DFT results

According to rVV10, NiAl₂S₄ (C2/m) has a mean distance from the Al site to its 4 nearest neighbours of 2.299 Å. At the DFT (r2SCAN) level, MgZnSe2 (R3m) (at 1.5 GPa) shows a volume of 23.8 Å³/atom. At the DFT (r2SCAN) level, SrCuPdGa₂ (I4̄m2) shows a volume of 19.7 Å³/atom. At the Stillinger-Weber (force field) level, Cd₃HgZn₂Te₆ (Cm) (+2% biaxial strain in the (100) plane) shows a lowest optical phonon at the zone centre (negative if imaginary) of 43.94 cm⁻¹. According to DFT (r2SCAN), Ni₅Sn (Cmmm) has a lattice constant a of 3.673 Å, a lattice constant b of 10.73 Å, a lattice constant c of 3.626 Å, a density of 9.580 g/cm³, a mean distance to the nearest neighbour of 2.489 Å and a mean distance from Sn to its 12 nearest neighbours of 2.599 Å. At the DFT (LDA) level, Hg5ZnSe2Te4 (P3m1) shows a formation energy of -0.19 eV/atom. At the PET-MAD-S 1.6 (machine-learned potential) level, Zr2AgIn (P4/mmm) shows a volume of 20.8 Å³/atom. At the DFT (PBEsol) level, Mg2V2O7 (P-1) (-1% biaxial strain in the (010) plane) shows an energy relative to the unstrained cell of 1.273 meV/atom and a mean in-plane stress, positive in tension of -1.702 GPa. According to HISS, ordered Ba₀.₂₅Ca₀.₂₅Sr₀.₅Au₂ (C2/m) has a volume of 26.0 Å³/atom. At the DFT (r2SCAN) level, Pb₃Sn₂S₅ (R3̄m) shows a volume of 25.8 Å³/atom. According to DFT (r2SCAN), Ga₄AlN₃Sb₂ (R3m) has a volume of 16.8 Å³/atom. According to r2SCAN+D3(BJ)-ATM, K2NaBi (P63/mmc) (-3% biaxial strain in the (0001) plane) has an energy relative to the unstrained cell of 9.007 meV/atom and a mean in-plane stress, positive in tension of -1.324 GPa.